Calculated properties

Task: estimate the r²SCAN+rVV10 with HSE06 band edges result for monolayer WSSe (S side down) on PdTe2 (remark: this method failed a lab check: a barrier's change between two contacts, against spectra).
Answer: n-SBH 0.78 eV and p-SBH 1.15 eV

Task: estimate the r²SCAN+rVV10 result for the MAX-phase Zr2InN(0001)/trigonal PtS2(0001) interface (remark: this method failed a lab check: work of separation).
Answer: W_sep 3.35 J m-2